- NHNH_ad → 2 NH_ad on Ir(100): rev-vdW-DF2 (remark: this method missed its lab check) forward barrier Ea,fwd, referenced to the adsorbed reactant 0.55 eV, ETS − E(gas-phase reactant) -2.71 eV
- the reaction Si2H6* → 2 SiH3* on Si-terminated NbSi2(10-12) precovered with 9.1 Cl per nm², 1.53 nm² cell: optB88-vdW//rev-vdW-DF2 (remark: the same calculation in rev-vdW-DF2 missed its lab check on clean surfaces' barriers; the surface itself rearranges; the layer rearranges into a lower form than its reference; an adsorbed state may be short-lived; it may split as it lands; the layer has a lower arrangement that the search missed; counts from the reactant's rearranged layer; the top may be too high, as its layer is in a higher form than the reactant's; the search may have missed a lower arrangement of the layer; may include a further rebuilding of the surface; getting through the layer probably has a higher barrier; only an estimate, as no saddle converged) forward barrier Ea,fwd, referenced to the adsorbed reactant 1.65 eV
- reaction H2* → 2 H* on Si-terminated MnP-type RhSi(011) (axes b < a < c) precovered with 15.2 H per nm², 1.58 nm² cell: optB88-vdW//rev-vdW-DF2 (remark: the same calculation in rev-vdW-DF2 missed its lab check on clean surfaces' barriers) forward barrier Ea,fwd, referenced to the adsorbed reactant 0.45 eV, reverse activation energy relative to the separately adsorbed products 0.13 eV, TS energy shift, covered minus clean surface, gas-referenced 0.12 eV
- the reaction Al(CH3)2Cl* → Al(CH3)Cl* + CH3* on Al-terminated γ-TiAl(110) precovered with 7.3 Br per nm², 1.37 nm² cell: r2SCAN+rVV10//rev-vdW-DF2 (remark: the same calculation in rev-vdW-DF2 missed its lab check on clean surfaces' barriers; the surface itself rearranges; the layer has a lower arrangement that the search missed; the barrier may be too high, as the path starts above the reactants' lowest state; may include a further rebuilding of the surface; the slab's lower magnetic state isn't used) forward barrier Ea,fwd, referenced to the adsorbed reactant 0.77 eV
- reaction RuCp2* → Ru(Cp)* + (Cp)* on Ru(10-15) precovered with 1.8 (Cp) per nm², 1.69 nm² cell: rev-vdW-DF2 (remark: this method missed its lab check on clean surfaces' barriers; an adsorbate's ring lies on the surface, and has nearly left its metal) forward barrier Ea,fwd, referenced to the adsorbed reactant 0.19 eV
- the reaction Co(CH2CHCH2)(CO)3* → Co(CH2CHCH)(CO)3* + H* on Co/Si-terminated CoSi(100) precovered with 2.6 N(CH3)2 per nm², 1.56 nm² cell: RPBE//rev-vdW-DF2 (remark: an adsorbed state may be short-lived; the reactant is unbound in this method, so this means little) forward barrier Ea,fwd, referenced to the adsorbed reactant 0.39 eV
- CH3CHCH3(ads) → CH3CHCH2(ads) + H(ads) on Al/Cu-terminated θ-CuAl2(101): RPBE//rev-vdW-DF2 forward barrier Ea,fwd, referenced to the adsorbed reactant 1.49 eV
- cyclo[CH2CH2CH2CHCH]_ads → cyclo[CH2CH2CHCHCH]_ads + H_ads at the Al/Ru-terminated RuAl(110) surface: rev-vdW-DF2 (remark: this method missed its lab check) forward barrier Ea,fwd, referenced to the adsorbed reactant 0.32 eV, ETS − E(gas-phase reactant) -1.09 eV
- dissociation step *CH3N(C)CHCO → *CH3N(C)CH + *CO on the (0001) facet of Co: optB88-vdW//rev-vdW-DF2 (remark: the same calculation in rev-vdW-DF2 missed its lab check) forward barrier Ea,fwd, referenced to the adsorbed reactant 0.72 eV
- the reaction CH2CN* → CHCN* + H* on Al-terminated NiAl(100): RPBE//rev-vdW-DF2 forward barrier Ea,fwd, referenced to the adsorbed reactant 1.58 eV
- scission of surface-bound Hf(CH3)2 into surface-bound Hf(CH3) and CH3 on the Hf/N termination of HfN(100): r2SCAN+rVV10//rev-vdW-DF2 (remark: the same calculation in rev-vdW-DF2 missed its lab check) forward barrier Ea,fwd, referenced to the adsorbed reactant 1.37 eV
- the reaction Ni(CH2CHCH2)2* → Ni(CH2CHCH2)(CH2CCH2)* + H* on Ni-terminated δ-Ni2Si(100) (axes b < a < c) precovered with 6.7 CH3 per nm², 1.05 nm² cell: rev-vdW-DF2 (remark: this method missed its lab check on clean surfaces' barriers; the layer rearranges into a higher form than its reference, and a lower one may exist) forward barrier Ea,fwd, referenced to the adsorbed reactant 1.16 eV, ETS − E(gas-phase reactant) 0.68 eV